DFT results

According to transition-state theory on rev-vdW-DF2//r2SCAN+rVV10, the reaction Hf(NEtMe)4 → C12H31HfN4* + H* (by C-H scission; Hf(NEtMe)4 = tetrakis(ethylmethylamido)hafnium) at a full inhibitor layer of aniline (bound by aniline → C6H6N* + ½ H2; 2.0 per nm²), less one molecule per cell, on clean (110) facet of W (10 Pa gas pressure, 1.48 nm² cell) (remark: not checked against measurements; an unconfirmed saddle; assumes that the H is carried off; with estimated vibrations) has a log₁₀ of the net reaction rate per surface site (s⁻¹) at 150 °C, side reactions ignored of 4.1, a log₁₀ of the net reaction rate per surface site (s⁻¹) at 250 °C, side reactions ignored of 4.1 and a log₁₀ of the net reaction rate per surface site (s⁻¹) at 350 °C, side reactions ignored of 3.7.